Calculated properties

## CaY2F8 (P4/mmm)
r2SCAN results
valence-band hole effective mass within the ab plane: 2.5 m_e
c-axis hole effective mass: 6.8 m_e